Calculated properties

We ran perturbation theory (r2SCAN) on Pb2TeI2 (space group R-3m) (temperature: 300, bands: hse06, carriers: holes, doping: 19) and found that its ε_∞ used in AMSET is 8.8.
We ran DFT-r2SCAN on Li2ThN2 (space group P-3m1) (temperature: 300, carriers: holes, doping: 19) and found that its ε_∞ used in AMSET is 6.2, its static relative permittivity supplied to AMSET is 23.7, its effective polar phonon energy is 71 meV and its longitudinal elastic constant supplied to AMSET is 206 GPa.
When Be3PdS4 (space group P42/mmc) (temperature: 300, bands: hse06, carriers: holes, doping: 19) is calculated with perturbation theory (r2SCAN), the ε_∞ used in AMSET is 6.6.
When CsCu3O2 (space group P-3m1) (temperature: 300, bands: hse06, carriers: holes, doping: 19) is calculated with perturbation theory (r2SCAN), the ε_∞ used in AMSET is 4.5.
We ran DFT-r2SCAN on AlSn2TaO6 (space group R3) (temperature: 300, carriers: holes, doping: 19) and found that its ε_∞ used in AMSET is 4.6.
When Ge2TeSe (space group R3m) (temperature: 600, bands: hse06, carriers: holes, doping: 19) is calculated with perturbation theory (r2SCAN), the ε_∞ used in AMSET is 18.8.
When LiNbCl6 (space group R-3) (temperature: 900, bands: hse06, carriers: holes, doping: 19) is calculated with perturbation theory (r2SCAN), the ε_∞ used in AMSET is 4.1.
When LuSnSbO6 (space group P312) (temperature: 300, carriers: electrons, doping: 19) is calculated with DFT-r2SCAN, the ε_∞ used in AMSET is 3.8, the static relative permittivity supplied to AMSET is 11.8, the effective polar phonon energy is 55 meV and the longitudinal elastic constant supplied to AMSET is 275 GPa.
When CuAlSeS (space group I212121) (temperature: 300, bands: hse06, carriers: holes, doping: 19) is calculated with perturbation theory (r2SCAN), the ε_∞ used in AMSET is 6.5.
When wurtzite-kesterite Ag2ZnSiS4 (temperature: 300, bands: hse06, carriers: holes, doping: 19) is calculated with perturbation theory (r2SCAN), the ε_∞ used in AMSET is 5.8.
We ran perturbation theory (r2SCAN) on HgZn3Te4 (space group I-42m) (temperature: 300, bands: hse06, carriers: electrons, doping: 19) and found that its ε_∞ used in AMSET is 8.9.